DFT results

Task: estimate the r2SCAN result for Nb$_{2}$Co$_{2}$GeGa [Pmc2$_{1}$, #26].
Answer: near-Fermi-level density of states (DOS, window half-width ≈ 0.4 eV) 0.650 states/eV per atom